Within LAK, an O vacancy in a stack of monoclinic HfO2(010) between TiN(001) electrodes (6.9 Å from the electrode's outer plane at interface 1, in the monoclinic HfO2, at a site bonded to 4 Hf, 9.4×10¹³ per cm²) (remark: one site in one model) is found to have a charge state at the electrode Fermi level of 0.00 e and an electron transfer to the electrode from the defect (QTAIM/Bader), number of electrons of -0.01.